## Cu4Ge2SeS5 (space group P1)
TM results
calculated VBM–CBM gap: 0.2 eV

## Ba2BiI (space group R-3m), (10-10) surface, 13.1 Å film
r2SCAN results
calculated VBM–CBM gap: 0.0 eV

## AlNi₄(0 0 1) (space group Imma, #74), 17.8 Å thick layer
HSE06 results
calculated VBM–CBM gap: 0.0 eV

## NbW4 (space group C2/m), (110) surface, 8.5 Å film
SCAN+rVV10 results
calculated VBM–CBM gap: 0.0 eV

## Rb2NaRhF6 (space group Fm-3m), (110) surface, 6.0 Å film
HSE06 results
calculated VBM–CBM gap: 4.3 eV

## iron dinitride (space group Pnnm, #58)
PBEsol results
calculated VBM–CBM gap: 0.0 eV

## AlCuPd₂(1 0 0) (space group I4/mmm, #139), 12.0 Å thick layer
PBEsol results
calculated VBM–CBM gap: 0.0 eV

## Sc2AlSe (space group R-3m)
r2SCAN results
calculated VBM–CBM gap: 0.0 eV

## Cd₂SSe₄Zn₃ (space group C2, #5)
HSE06 results
calculated VBM–CBM gap: 2.0 eV

## ClHNiO (space group R3m, #160)
HISS results
calculated VBM–CBM gap: 5.4 eV

## CdCoOS, (100) film, about 11 Å thick (on the ordered crystal's own axes)
HSE06 results
calculated VBM–CBM gap: 0.0 eV

## AlFe₆GaSi₄ (space group P6/mmm, #191)
r2SCAN results
calculated VBM–CBM gap: 0.0 eV

## GeNiZr(101̄0) (space group P6₃mc, #186), 3.5 Å thick layer
HSEsol results
calculated VBM–CBM gap: 0.0 eV

## FeNi₂Pt (space group I4/mmm, #139)
HSE06 results
calculated VBM–CBM gap: 0.0 eV

## CoCu₄In₆Ir (space group C2/m, #12)
vdW-DF results
calculated VBM–CBM gap: 0.0 eV

## I₂NbSeTe (space group C2/m, #12), two-dimensional (2D) nanosheet, 1 monolayer
HSEsol results
calculated VBM–CBM gap: 1.9 eV